Relaxed structures from a DFT study of the Si adatom on Si-terminated MnP-type PdSi(001)

They can include metastable forms and reference structures, such as a clean host or a free molecule. Learned potentials proposed many of the starting structures, and made any amorphous part.

A slab (Pd36Si43), relaxed in r2SCAN with the first 36 atoms held:
79
Lattice="10.3501 5.5832 0 0 11.1664 0 0 0 24" pbc="T T F"
Si 0.863 4.601 6.5
Si 4.313 4.601 6.5
Si 7.763 4.601 6.5
Si 0.863 10.184 6.5
Si 4.313 10.184 6.5
Si 7.763 10.184 6.5
Pd 2.588 2.808 7.228
Pd 2.588 8.391 7.228
Pd 6.038 8.391 7.228
Pd 9.488 8.391 7.228
Pd 6.038 13.975 7.228
Pd 9.488 13.975 7.228
Pd 2.588 5.6 7.951
Pd 6.038 5.6 7.951
Pd 9.488 5.6 7.951
Pd 2.588 11.183 7.951
Pd 6.038 11.183 7.951
Pd 9.488 11.183 7.951
Si 0.863 1.809 8.679
Si 0.863 7.392 8.679
Si 4.313 7.393 8.679
Si 7.763 7.393 8.679
Si 4.313 12.976 8.679
Si 7.763 12.976 8.679
Si 2.588 3.774 9.565
Si 6.038 3.774 9.565
Si 2.588 9.357 9.565
Si 6.038 9.357 9.565
Si 9.488 9.357 9.565
Si 9.488 14.94 9.565
Pd 0.863 5.567 10.294
Pd 4.313 5.567 10.294
Pd 7.763 5.567 10.294
Pd 0.863 11.15 10.294
Pd 4.313 11.15 10.294
Pd 7.763 11.15 10.294
Pd 0.863 8.375 10.919
Pd 4.278 2.761 10.986
Pd 7.797 8.344 10.986
Pd 4.349 8.357 10.983
Pd 7.726 13.939 10.983
Pd 0.863 2.728 11.084
Si 2.569 6.559 11.696
Si 9.507 12.14 11.697
Si 6.058 6.555 11.782
Si 6.017 12.138 11.781
Si 9.473 6.539 11.854
Si 2.603 12.122 11.855
Si 4.215 4.649 12.624
Si 7.862 10.231 12.624
Si 0.863 4.479 12.688
Si 7.62 4.516 12.687
Si 4.454 10.1 12.688
Si 0.863 10.239 12.678
Pd 2.496 8.423 13.159
Pd 9.579 14.005 13.158
Pd 6.183 8.415 13.337
Pd 5.893 13.998 13.336
Pd 2.77 2.826 13.454
Pd 9.307 8.407 13.454
Pd 9.336 5.436 14.126
Pd 2.425 5.74 14.073
Pd 2.736 11.019 14.127
Pd 9.652 11.322 14.075
Pd 5.883 5.646 14.156
Pd 6.196 11.229 14.156
Si 4.321 7.47 14.641
Si 7.755 13.053 14.64
Si 0.86 7.557 14.999
Si 7.66 7.07 15.153
Si 4.415 12.652 15.15
Si 4.513 3.939 15.333
Si 7.569 9.525 15.332
Si 2.756 8.94 15.595
Si 9.316 14.528 15.594
Si 2.044 1.6 15.683
Si 10.029 7.181 15.683
Si 2.134 3.938 15.764
Si 9.949 9.521 15.763

A slab (Pd36Si43), relaxed in r2SCAN with the first 36 atoms held:
79
Lattice="10.3501 5.5832 0 0 11.1664 0 0 0 24" pbc="T T F"
Si 0.863 4.601 6.5
Si 4.313 4.601 6.5
Si 7.763 4.601 6.5
Si 0.863 10.184 6.5
Si 4.313 10.184 6.5
Si 7.763 10.184 6.5
Pd 2.588 2.808 7.228
Pd 2.588 8.391 7.228
Pd 6.038 8.391 7.228
Pd 9.488 8.391 7.228
Pd 6.038 13.975 7.228
Pd 9.488 13.975 7.228
Pd 2.588 5.6 7.951
Pd 6.038 5.6 7.951
Pd 9.488 5.6 7.951
Pd 2.588 11.183 7.951
Pd 6.038 11.183 7.951
Pd 9.488 11.183 7.951
Si 0.863 1.809 8.679
Si 0.863 7.392 8.679
Si 4.313 7.393 8.679
Si 7.763 7.393 8.679
Si 4.313 12.976 8.679
Si 7.763 12.976 8.679
Si 2.588 3.774 9.565
Si 6.038 3.774 9.565
Si 2.588 9.357 9.565
Si 6.038 9.357 9.565
Si 9.488 9.357 9.565
Si 9.488 14.94 9.565
Pd 0.863 5.567 10.294
Pd 4.313 5.567 10.294
Pd 7.763 5.567 10.294
Pd 0.863 11.15 10.294
Pd 4.313 11.15 10.294
Pd 7.763 11.15 10.294
Pd 0.862 2.773 10.925
Pd 4.357 2.785 10.99
Pd 0.862 8.34 11.038
Pd 4.29 8.341 10.989
Pd 7.719 8.368 10.99
Pd 7.786 13.924 10.989
Si 9.501 6.576 11.7
Si 2.574 12.159 11.7
Si 2.619 6.518 11.816
Si 6.029 6.531 11.802
Si 6.046 12.114 11.802
Si 9.456 12.1 11.817
Si 0.863 4.62 12.595
Si 7.917 4.62 12.619
Si 4.159 10.203 12.618
Si 4.391 4.564 12.743
Si 0.861 10.072 12.688
Si 7.686 10.148 12.744
Pd 2.534 2.886 13.162
Pd 9.542 8.47 13.163
Pd 5.941 8.379 13.344
Pd 6.136 13.962 13.344
Pd 2.712 8.355 13.42
Pd 9.362 13.937 13.422
Pd 6.268 5.577 14.137
Pd 9.701 5.81 14.094
Pd 5.806 11.16 14.136
Pd 2.373 11.392 14.093
Pd 2.533 5.532 14.169
Pd 9.544 11.116 14.17
Si 7.809 7.404 14.716
Si 4.267 12.987 14.716
Si 0.863 7.322 14.894
Si 0.862 2.002 15.024
Si 4.395 6.907 14.981
Si 7.68 12.488 14.982
Si 4.677 9.219 15.398
Si 7.399 14.801 15.398
Si 2.751 3.433 15.574
Si 9.322 9.018 15.575
Si 2.395 9.579 15.653
Si 9.681 15.163 15.654
Si 0.864 8.427 16.995

A slab (Pd36Si43), relaxed in r2SCAN with the first 36 atoms held:
79
Lattice="10.3501 5.5832 0 0 11.1664 0 0 0 24" pbc="T T F"
Si 0.863 4.601 6.5
Si 4.313 4.601 6.5
Si 7.763 4.601 6.5
Si 0.863 10.184 6.5
Si 4.313 10.184 6.5
Si 7.763 10.184 6.5
Pd 2.588 2.808 7.228
Pd 2.588 8.391 7.228
Pd 6.038 8.391 7.228
Pd 9.488 8.391 7.228
Pd 6.038 13.975 7.228
Pd 9.488 13.975 7.228
Pd 2.588 5.6 7.951
Pd 6.038 5.6 7.951
Pd 9.488 5.6 7.951
Pd 2.588 11.183 7.951
Pd 6.038 11.183 7.951
Pd 9.488 11.183 7.951
Si 0.863 1.809 8.679
Si 0.863 7.392 8.679
Si 4.313 7.393 8.679
Si 7.763 7.393 8.679
Si 4.313 12.976 8.679
Si 7.763 12.976 8.679
Si 2.588 3.774 9.565
Si 6.038 3.774 9.565
Si 2.588 9.357 9.565
Si 6.038 9.357 9.565
Si 9.488 9.357 9.565
Si 9.488 14.94 9.565
Pd 0.863 5.567 10.294
Pd 4.313 5.567 10.294
Pd 7.763 5.567 10.294
Pd 0.863 11.15 10.294
Pd 4.313 11.15 10.294
Pd 7.763 11.15 10.294
Pd 0.862 8.347 10.947
Pd 4.303 2.724 10.973
Pd 7.771 8.307 10.972
Pd 4.282 8.378 11.015
Pd 7.793 13.962 11.015
Pd 0.862 2.788 11.064
Si 6.043 6.548 11.772
Si 9.478 6.535 11.82
Si 2.569 6.558 11.759
Si 2.597 12.118 11.82
Si 6.032 12.131 11.772
Si 9.507 12.141 11.759
Si 4.355 4.555 12.504
Si 7.72 10.139 12.504
Si 0.862 10.234 12.62
Si 0.862 4.593 12.76
Si 7.76 4.58 12.783
Si 4.314 10.163 12.783
Pd 2.379 8.404 13.295
Pd 6.058 8.422 13.29
Pd 6.017 14.005 13.29
Pd 9.697 13.988 13.296
Pd 2.671 2.787 13.383
Pd 9.402 8.37 13.383
Pd 2.812 5.55 14.012
Pd 9.263 11.134 14.012
Pd 9.527 5.617 14.208
Pd 5.741 5.684 14.169
Pd 2.548 11.2 14.207
Pd 6.334 11.267 14.169
Si 4.226 7.56 14.675
Si 7.848 13.143 14.675
Si 7.635 6.994 14.871
Si 4.439 12.578 14.869
Si 0.862 1.933 15.008
Si 4.562 3.775 15.234
Si 7.513 9.358 15.235
Si 0.861 8.011 15.545
Si 0.863 5.663 15.56
Si 2.869 9.222 15.687
Si 9.204 14.806 15.687
Si 2.306 3.743 15.863
Si 9.769 9.327 15.862

A slab (Pd36Si43), relaxed in r2SCAN with the first 36 atoms held:
79
Lattice="10.3501 5.5832 0 0 11.1664 0 0 0 24" pbc="T T F"
Si 0.863 4.601 6.5
Si 4.313 4.601 6.5
Si 7.763 4.601 6.5
Si 0.863 10.184 6.5
Si 4.313 10.184 6.5
Si 7.763 10.184 6.5
Pd 2.588 2.808 7.228
Pd 2.588 8.391 7.228
Pd 6.038 8.391 7.228
Pd 9.488 8.391 7.228
Pd 6.038 13.975 7.228
Pd 9.488 13.975 7.228
Pd 2.588 5.6 7.951
Pd 6.038 5.6 7.951
Pd 9.488 5.6 7.951
Pd 2.588 11.183 7.951
Pd 6.038 11.183 7.951
Pd 9.488 11.183 7.951
Si 0.863 1.809 8.679
Si 0.863 7.392 8.679
Si 4.313 7.393 8.679
Si 7.763 7.393 8.679
Si 4.313 12.976 8.679
Si 7.763 12.976 8.679
Si 2.588 3.774 9.565
Si 6.038 3.774 9.565
Si 2.588 9.357 9.565
Si 6.038 9.357 9.565
Si 9.488 9.357 9.565
Si 9.488 14.94 9.565
Pd 0.863 5.567 10.294
Pd 4.313 5.567 10.294
Pd 7.763 5.567 10.294
Pd 0.863 11.15 10.294
Pd 4.313 11.15 10.294
Pd 7.763 11.15 10.294
Pd 0.817 2.75 11
Pd 4.386 2.752 11.019
Pd 4.317 8.345 10.984
Pd 7.751 8.345 10.966
Pd 0.806 8.367 10.974
Pd 7.79 13.948 11.017
Si 2.579 6.575 11.702
Si 6.011 6.495 11.813
Si 9.477 6.559 11.758
Si 2.609 12.126 11.755
Si 6.063 12.156 11.809
Si 9.504 12.164 11.779
Si 1.012 4.499 12.621
Si 4.304 10.114 12.642
Si 0.907 10.233 12.648
Si 7.799 10.217 12.627
Si 4.206 4.52 12.655
Si 7.721 4.689 12.739
Pd 2.473 8.462 13.215
Pd 2.602 2.749 13.3
Pd 6.093 8.358 13.335
Pd 9.26 8.428 13.323
Pd 9.447 14.021 13.41
Pd 6.44 13.916 13.52
Pd 2.584 5.75 14.002
Pd 9.616 5.698 14.098
Pd 6.002 11.079 14.091
Pd 9.88 11.233 14.092
Pd 5.635 5.662 14.226
Pd 2.755 11.229 14.176
Si 0.828 1.866 14.747
Si 4.401 12.997 14.699
Si 4.231 7.578 14.754
Si 0.878 7.453 14.914
Si 7.9 12.251 14.928
Si 7.632 6.781 14.951
Si 7.56 9.113 15.298
Si 2.764 9.257 15.61
Si 9.935 9.356 15.592
Si 5.43 3.748 15.694
Si 9.724 15.119 15.719
Si 7.599 14.192 16.039
Si 1.021 8.45 17.029

A slab (Pd36Si43), relaxed in r2SCAN with the first 36 atoms held:
79
Lattice="10.3501 5.5832 0 0 11.1664 0 0 0 24" pbc="T T F"
Si 0.863 4.601 6.5
Si 4.313 4.601 6.5
Si 7.763 4.601 6.5
Si 0.863 10.184 6.5
Si 4.313 10.184 6.5
Si 7.763 10.184 6.5
Pd 2.588 2.808 7.228
Pd 2.588 8.391 7.228
Pd 6.038 8.391 7.228
Pd 9.488 8.391 7.228
Pd 6.038 13.975 7.228
Pd 9.488 13.975 7.228
Pd 2.588 5.6 7.951
Pd 6.038 5.6 7.951
Pd 9.488 5.6 7.951
Pd 2.588 11.183 7.951
Pd 6.038 11.183 7.951
Pd 9.488 11.183 7.951
Si 0.863 1.809 8.679
Si 0.863 7.392 8.679
Si 4.313 7.393 8.679
Si 7.763 7.393 8.679
Si 4.313 12.976 8.679
Si 7.763 12.976 8.679
Si 2.588 3.774 9.565
Si 6.038 3.774 9.565
Si 2.588 9.357 9.565
Si 6.038 9.357 9.565
Si 9.488 9.357 9.565
Si 9.488 14.94 9.565
Pd 0.863 5.567 10.294
Pd 4.313 5.567 10.294
Pd 7.763 5.567 10.294
Pd 0.863 11.15 10.294
Pd 4.313 11.15 10.294
Pd 7.763 11.15 10.294
Pd 4.312 2.764 10.947
Pd 0.893 2.795 11.014
Pd 0.872 8.307 10.972
Pd 7.754 8.307 10.972
Pd 7.732 13.962 11.015
Pd 4.312 8.371 11.064
Si 2.578 6.535 11.82
Si 6.047 6.535 11.82
Si 9.482 6.548 11.772
Si 2.606 12.141 11.759
Si 6.018 12.141 11.759
Si 9.493 12.132 11.771
Si 0.819 10.138 12.504
Si 7.806 10.138 12.504
Si 4.313 4.651 12.621
Si 0.861 4.58 12.783
Si 7.764 4.58 12.783
Si 4.314 10.177 12.76
Pd 2.796 2.821 13.295
Pd 9.468 8.423 13.29
Pd 5.828 13.987 13.296
Pd 9.509 14.005 13.29
Pd 2.504 8.37 13.384
Pd 6.123 8.37 13.383
Pd 2.362 11.132 14.012
Pd 6.264 11.133 14.013
Pd 2.627 5.618 14.207
Pd 5.998 5.618 14.208
Pd 9.782 5.685 14.168
Pd 9.192 11.268 14.168
Si 0.949 1.976 14.676
Si 7.677 13.144 14.675
Si 0.736 6.996 14.869
Si 7.889 6.996 14.87
Si 4.313 7.517 15.008
Si 0.613 9.361 15.234
Si 8.012 9.361 15.235
Si 4.312 2.43 15.545
Si 4.311 11.248 15.557
Si 2.304 3.64 15.686
Si 6.321 3.64 15.687
Si 2.869 9.327 15.865
Si 5.755 9.328 15.863

A slab (Pd36Si43), relaxed in r2SCAN with the first 36 atoms held:
79
Lattice="10.3501 5.5832 0 0 11.1664 0 0 0 24" pbc="T T F"
Si 0.863 4.601 6.5
Si 4.313 4.601 6.5
Si 7.763 4.601 6.5
Si 0.863 10.184 6.5
Si 4.313 10.184 6.5
Si 7.763 10.184 6.5
Pd 2.588 2.808 7.228
Pd 2.588 8.391 7.228
Pd 6.038 8.391 7.228
Pd 9.488 8.391 7.228
Pd 6.038 13.975 7.228
Pd 9.488 13.975 7.228
Pd 2.588 5.6 7.951
Pd 6.038 5.6 7.951
Pd 9.488 5.6 7.951
Pd 2.588 11.183 7.951
Pd 6.038 11.183 7.951
Pd 9.488 11.183 7.951
Si 0.863 1.809 8.679
Si 0.863 7.392 8.679
Si 4.313 7.393 8.679
Si 7.763 7.393 8.679
Si 4.313 12.976 8.679
Si 7.763 12.976 8.679
Si 2.588 3.774 9.565
Si 6.038 3.774 9.565
Si 2.588 9.357 9.565
Si 6.038 9.357 9.565
Si 9.488 9.357 9.565
Si 9.488 14.94 9.565
Pd 0.863 5.567 10.294
Pd 4.313 5.567 10.294
Pd 7.763 5.567 10.294
Pd 0.863 11.15 10.294
Pd 4.313 11.15 10.294
Pd 7.763 11.15 10.294
Pd 0.876 8.38 10.92
Pd 0.82 2.742 11.045
Pd 4.282 2.771 10.971
Pd 4.339 8.34 10.973
Pd 7.789 8.365 10.985
Pd 7.758 13.928 10.965
Si 2.564 6.532 11.731
Si 9.506 12.159 11.74
Si 6.055 6.555 11.761
Si 2.581 12.094 11.821
Si 6.043 12.134 11.759
Si 9.478 6.533 11.871
Si 7.712 4.526 12.622
Si 4.421 10.088 12.639
Si 0.857 4.469 12.709
Si 4.245 4.615 12.667
Si 7.86 10.273 12.674
Si 0.883 10.247 12.763
Pd 2.515 8.409 13.178
Pd 5.96 14.028 13.231
Pd 9.577 14.06 13.176
Pd 2.635 2.792 13.332
Pd 6.105 8.398 13.316
Pd 9.261 8.408 13.427
Pd 6.046 5.617 14.122
Pd 2.509 5.652 14.102
Pd 9.801 11.353 14.094
Pd 9.277 5.478 14.176
Pd 2.83 11.028 14.186
Pd 6.086 11.214 14.151
Si 4.305 7.311 14.674
Si 4.403 12.866 14.824
Si 0.828 7.548 15.008
Si 7.663 7.045 15.237
Si 7.312 9.406 15.281
Si 7.067 13.16 15.355
Si 9.169 14.366 15.527
Si 10.119 7.391 15.575
Si 2.775 8.882 15.592
Si 2.092 1.667 15.662
Si 3.118 3.788 15.692
Si 5.541 3.765 15.676
Si 9.561 9.654 15.778

A slab (Pd36Si43), relaxed in r2SCAN with the first 36 atoms held:
79
Lattice="10.3501 5.5832 0 0 11.1664 0 0 0 24" pbc="T T F"
Si 0.863 4.601 6.5
Si 4.313 4.601 6.5
Si 7.763 4.601 6.5
Si 0.863 10.184 6.5
Si 4.313 10.184 6.5
Si 7.763 10.184 6.5
Pd 2.588 2.808 7.228
Pd 2.588 8.391 7.228
Pd 6.038 8.391 7.228
Pd 9.488 8.391 7.228
Pd 6.038 13.975 7.228
Pd 9.488 13.975 7.228
Pd 2.588 5.6 7.951
Pd 6.038 5.6 7.951
Pd 9.488 5.6 7.951
Pd 2.588 11.183 7.951
Pd 6.038 11.183 7.951
Pd 9.488 11.183 7.951
Si 0.863 1.809 8.679
Si 0.863 7.392 8.679
Si 4.313 7.393 8.679
Si 7.763 7.393 8.679
Si 4.313 12.976 8.679
Si 7.763 12.976 8.679
Si 2.588 3.774 9.565
Si 6.038 3.774 9.565
Si 2.588 9.357 9.565
Si 6.038 9.357 9.565
Si 9.488 9.357 9.565
Si 9.488 14.94 9.565
Pd 0.863 5.567 10.294
Pd 4.313 5.567 10.294
Pd 7.763 5.567 10.294
Pd 0.863 11.15 10.294
Pd 4.313 11.15 10.294
Pd 7.763 11.15 10.294
Pd 0.868 2.768 10.916
Pd 4.32 2.796 10.993
Pd 4.258 8.323 11.032
Pd 7.714 8.363 11.019
Pd 7.801 13.917 10.981
Pd 0.905 8.343 11.073
Si 9.507 6.549 11.714
Si 2.579 12.141 11.706
Si 6.05 12.171 11.748
Si 2.598 6.547 11.849
Si 6.033 6.541 11.8
Si 9.466 12.096 11.803
Si 0.836 4.627 12.58
Si 7.864 4.61 12.556
Si 4.209 10.185 12.602
Si 7.65 10.112 12.729
Si 0.894 10.159 12.701
Si 4.391 4.565 12.792
Pd 2.469 2.847 13.174
Pd 9.628 8.402 13.188
Pd 6.141 14.035 13.303
Pd 9.455 13.97 13.342
Pd 5.877 8.387 13.428
Pd 2.677 8.39 13.61
Pd 2.519 5.505 14.139
Pd 9.486 5.652 14.088
Pd 2.61 11.347 14.103
Pd 5.806 11.299 14.096
Pd 6.432 5.634 14.211
Pd 9.451 11.054 14.161
Si 7.833 7.566 14.67
Si 4.328 13.177 14.67
Si 4.468 6.83 14.906
Si 7.726 12.646 14.858
Si 0.894 1.924 14.997
Si 0.578 7.096 15.083
Si 4.493 9.595 15.286
Si 7.746 14.994 15.312
Si 2.715 3.438 15.611
Si 9.414 8.998 15.639
Si 10.098 14.834 15.698
Si 2.138 9.759 15.844
Si 2.661 7.473 16.19

A slab (Pd36Si43), relaxed in r2SCAN with the first 36 atoms held:
79
Lattice="10.3501 5.5832 0 0 11.1664 0 0 0 24" pbc="T T F"
Si 0.863 4.601 6.5
Si 4.313 4.601 6.5
Si 7.763 4.601 6.5
Si 0.863 10.184 6.5
Si 4.313 10.184 6.5
Si 7.763 10.184 6.5
Pd 2.588 2.808 7.228
Pd 2.588 8.391 7.228
Pd 6.038 8.391 7.228
Pd 9.488 8.391 7.228
Pd 6.038 13.975 7.228
Pd 9.488 13.975 7.228
Pd 2.588 5.6 7.951
Pd 6.038 5.6 7.951
Pd 9.488 5.6 7.951
Pd 2.588 11.183 7.951
Pd 6.038 11.183 7.951
Pd 9.488 11.183 7.951
Si 0.863 1.809 8.679
Si 0.863 7.392 8.679
Si 4.313 7.393 8.679
Si 7.763 7.393 8.679
Si 4.313 12.976 8.679
Si 7.763 12.976 8.679
Si 2.588 3.774 9.565
Si 6.038 3.774 9.565
Si 2.588 9.357 9.565
Si 6.038 9.357 9.565
Si 9.488 9.357 9.565
Si 9.488 14.94 9.565
Pd 0.863 5.567 10.294
Pd 4.313 5.567 10.294
Pd 7.763 5.567 10.294
Pd 0.863 11.15 10.294
Pd 4.313 11.15 10.294
Pd 7.763 11.15 10.294
Pd 0.888 2.751 10.923
Pd 4.369 2.798 11.035
Pd 4.3 8.332 10.994
Pd 0.845 8.362 11.032
Pd 7.737 8.367 10.992
Pd 7.788 13.906 10.989
Si 9.486 6.532 11.697
Si 2.582 12.175 11.734
Si 6.01 6.544 11.789
Si 2.608 6.594 11.767
Si 6.054 12.123 11.8
Si 9.477 12.094 11.828
Si 0.918 4.571 12.55
Si 7.799 4.586 12.583
Si 4.197 10.199 12.555
Si 0.829 10.133 12.74
Si 4.298 4.528 12.83
Si 7.734 10.137 12.77
Pd 9.587 8.403 13.142
Pd 2.497 2.834 13.305
Pd 5.995 8.38 13.373
Pd 2.625 8.488 13.363
Pd 6.342 13.929 13.428
Pd 9.389 13.936 13.418
Pd 2.404 5.72 14.016
Pd 6.149 5.617 14.119
Pd 9.403 5.681 14.073
Pd 5.733 11.16 14.121
Pd 2.595 11.367 14.135
Pd 9.719 11.067 14.181
Si 7.858 7.473 14.749
Si 4.324 13.171 14.677
Si 0.784 1.697 14.843
Si 4.284 6.955 14.939
Si 0.829 7.402 14.919
Si 7.746 12.04 15.007
Si 4.684 9.278 15.349
Si 9.57 8.976 15.573
Si 5.453 3.845 15.699
Si 2.407 9.552 15.68
Si 9.644 15.138 15.704
Si 7.575 14.131 15.851
Si 0.882 8.465 17.044

A slab (Pd36Si43), relaxed in r2SCAN with the first 36 atoms held:
79
Lattice="10.3501 5.5832 0 0 11.1664 0 0 0 24" pbc="T T F"
Si 0.863 4.601 6.5
Si 4.313 4.601 6.5
Si 7.763 4.601 6.5
Si 0.863 10.184 6.5
Si 4.313 10.184 6.5
Si 7.763 10.184 6.5
Pd 2.588 2.808 7.228
Pd 2.588 8.391 7.228
Pd 6.038 8.391 7.228
Pd 9.488 8.391 7.228
Pd 6.038 13.975 7.228
Pd 9.488 13.975 7.228
Pd 2.588 5.6 7.951
Pd 6.038 5.6 7.951
Pd 9.488 5.6 7.951
Pd 2.588 11.183 7.951
Pd 6.038 11.183 7.951
Pd 9.488 11.183 7.951
Si 0.863 1.809 8.679
Si 0.863 7.392 8.679
Si 4.313 7.393 8.679
Si 7.763 7.393 8.679
Si 4.313 12.976 8.679
Si 7.763 12.976 8.679
Si 2.588 3.774 9.565
Si 6.038 3.774 9.565
Si 2.588 9.357 9.565
Si 6.038 9.357 9.565
Si 9.488 9.357 9.565
Si 9.488 14.94 9.565
Pd 0.863 5.567 10.294
Pd 4.313 5.567 10.294
Pd 7.763 5.567 10.294
Pd 0.863 11.15 10.294
Pd 4.313 11.15 10.294
Pd 7.763 11.15 10.294
Pd 4.323 2.72 10.945
Pd 0.856 8.344 10.94
Pd 0.841 2.794 11.049
Pd 7.781 8.329 10.975
Pd 4.301 8.379 11.02
Pd 7.782 13.951 11.017
Si 2.57 6.526 11.77
Si 9.459 6.522 11.822
Si 6.059 6.57 11.758
Si 2.592 12.103 11.787
Si 6.033 12.131 11.773
Si 9.507 12.135 11.758
Si 4.353 4.553 12.482
Si 0.857 10.22 12.61
Si 7.746 10.19 12.552
Si 0.927 4.569 12.837
Si 7.758 4.555 12.799
Si 4.308 10.139 12.776
Pd 2.679 2.771 13.295
Pd 2.367 8.376 13.278
Pd 6.133 8.435 13.322
Pd 6.001 14.008 13.297
Pd 9.67 13.998 13.283
Pd 9.31 8.339 13.411
Pd 9.315 11.193 14.043
Pd 2.917 5.571 14.093
Pd 5.791 5.68 14.119
Pd 9.563 5.59 14.216
Pd 2.519 11.178 14.193
Pd 6.239 11.272 14.17
Si 4.25 7.609 14.629
Si 7.8 13.129 14.696
Si 0.908 1.951 14.854
Si 7.671 7.022 14.931
Si 4.329 12.651 14.913
Si 4.368 3.823 15.048
Si 0.839 7.837 15.541
Si 7.17 9.36 15.498
Si 1.014 5.463 15.563
Si 2.793 9.179 15.656
Si 9.479 9.384 15.72
Si 9.238 14.752 15.662
Si 1.058 3.335 16.852

A slab (Pd48Si57), relaxed in r2SCAN with the first 48 atoms held:
105
Lattice="6.9001 -11.1664 0 6.9001 11.1664 0 0 0 24" pbc="T T F"
Si 4.313 -6.566 6.5
Si 7.763 -6.566 6.5
Si 0.863 -0.982 6.5
Si 4.313 -0.982 6.5
Si 7.763 -0.982 6.5
Si 11.213 -0.982 6.5
Si 4.313 4.601 6.5
Si 7.763 4.601 6.5
Pd 6.038 -8.358 7.228
Pd 2.587 -2.775 7.228
Pd 6.038 -2.775 7.228
Pd 9.488 -2.775 7.228
Pd 2.587 2.808 7.228
Pd 6.038 2.808 7.228
Pd 9.488 2.808 7.228
Pd 6.038 8.391 7.228
Pd 6.038 -5.567 7.951
Pd 9.488 -5.567 7.951
Pd 2.587 0.017 7.951
Pd 6.038 0.016 7.951
Pd 9.488 0.017 7.951
Pd 12.938 0.017 7.951
Pd 6.038 5.6 7.951
Pd 9.488 5.6 7.951
Si 7.763 -9.357 8.679
Si 4.313 -3.774 8.679
Si 7.763 -3.774 8.679
Si 11.213 -3.774 8.679
Si 4.313 1.809 8.679
Si 7.763 1.809 8.679
Si 11.213 1.809 8.679
Si 7.763 7.393 8.679
Si 6.038 -7.393 9.565
Si 2.587 -1.809 9.565
Si 6.038 -1.809 9.565
Si 9.488 -1.809 9.565
Si 2.587 3.774 9.565
Si 6.038 3.774 9.565
Si 9.488 3.774 9.565
Si 6.038 9.357 9.565
Pd 4.313 -5.6 10.294
Pd 7.763 -5.6 10.294
Pd 0.863 -0.016 10.294
Pd 4.313 -0.016 10.294
Pd 7.763 -0.017 10.294
Pd 11.213 -0.017 10.294
Pd 4.313 5.567 10.294
Pd 7.763 5.567 10.294
Pd 4.352 -2.803 10.935
Pd 7.783 -8.391 10.983
Pd 7.744 -2.814 11.005
Pd 11.181 -2.805 10.989
Pd 11.195 2.746 10.966
Pd 4.316 2.767 11.002
Pd 7.743 2.779 10.952
Pd 7.789 8.35 10.981
Si 12.955 0.951 11.744
Si 6.064 6.601 11.733
Si 6.013 -4.633 11.783
Si 9.479 -4.634 11.817
Si 2.597 0.941 11.83
Si 9.454 0.906 11.753
Si 6.044 0.999 11.776
Si 9.516 6.525 11.794
Si 4.308 -6.693 12.632
Si 0.89 -1.034 12.645
Si 4.404 4.587 12.627
Si 7.789 -6.56 12.652
Si 7.672 -1.062 12.718
Si 4.394 -0.964 12.707
Si 11.111 -0.995 12.694
Si 7.835 4.637 12.675
Pd 2.742 -2.729 13.208
Pd 9.377 2.775 13.205
Pd 6.024 8.488 13.236
Pd 6.059 -8.42 13.283
Pd 5.932 -2.79 13.313
Pd 9.432 -2.773 13.345
Pd 2.555 2.78 13.345
Pd 6.081 2.95 13.274
Pd 5.963 -5.682 14.075
Pd 9.369 0.023 14.138
Pd 12.927 0.037 14.11
Pd 6.146 0.235 14.085
Pd 9.702 5.481 14.144
Pd 6.25 5.801 14.145
Pd 9.673 -5.639 14.162
Pd 2.525 -0.103 14.205
Si 11.261 -3.808 14.665
Si 11.194 1.694 14.701
Si 7.757 -9.554 14.883
Si 4.201 1.481 14.948
Si 4.256 -3.867 15.017
Si 7.712 2.002 15.077
Si 7.577 -7.192 15.18
Si 7.239 7.684 15.33
Si 6.635 -3.778 15.357
Si 2.476 -2.299 15.569
Si 9.73 3.321 15.594
Si 6.267 3.905 15.596
Si 10.048 -1.856 15.722
Si 12.471 -1.824 15.674
Si 3.947 3.665 15.688
Si 8.948 -3.952 15.958
Si 9.116 -6.237 16.712
